DFT (r2SCAN) predicts that GdRh2Zn (P4/mmm) has a density of 10.79 g/cm³, an energy above competing phases of 33 meV/atom, a cohesive energy of 4.73 eV/atom and a states at Fermi level of 0.37 per eV per atom.
hybrid DFT (HSE06) gives Cl2GeTb2 (P-3m1) (remark: 4f levels left out) a theoretical band gap of 0.39 eV.
r2SCAN+rVV10 gives BiS3Sm (Pnma) a density of 6.32 g/cm³ and an energy above competing phases of 8 meV/atom.
optB86b-vdW predicts that AlPtSr2 (R3m) has a net moment of 0.00 μB/atom.
r2SCAN+rVV10 gives Br6GdK3 (C2) (remark: the magnetic order is undecided) a largest atomic moment of 6.97 μB, a magnetisation of 0.21 T and a lead of parallel spins over the best other order of 0.0 meV per magnetic atom.
hybrid DFT (HSE06) predicts that Ca5O6Zn (C2/m) has a theoretical least direct gap of 5.13 eV, a density of 3.82 g/cm³ and an energy above competing phases of 60 meV/atom.
r2SCAN+U gives F6Rb2W (P-3m1) (remark: the magnetic order is undecided) a net moment of 0.22 μB/atom.
hybrid DFT (HSE06) predicts that CuGeAsSe (Pca21) has a theoretical band gap of 0.70 eV.
DFT (r2SCAN) predicts that MoNb3Ru (Cmcm) has a bulk modulus of 227 GPa.
the study of a defect in HSE06 (with r2SCAN+rVV10's lattice and size correction) gives interstitial H in baddeleyite-type NbON (P21/c) a formation energy of interstitial H⁺ at the valence-band top, from H2 gas, by HSE06 of -0.92 eV.
DFT (r2SCAN) predicts that InSb2S4I (C2/m) (temperature: 300, carriers: holes, doping: 19) has a mobility of holes at 300 K by AMSET along the second-best axis of 5 cm²/(V s), a share of polar phonons in the pure crystal's scattering of holes at 300 K of 97 %, a rate at which polar phonons scatter holes in the pure crystal at 300 K of 203.3 per ps, a mobility with 10¹⁹ holes per cm³ at 300 K by AMSET of 8 cm²/(V s), a conductivity with 10¹⁹ holes per cm³ at 300 K by AMSET of 13 S/cm and a peak power factor with holes at 300 K by AMSET along the best axis of 19.5 μW/(cm K²).
DFT (PBEsol) gives B2Ti2Zn (Cmmm) a volume of 10.9 Å³/atom.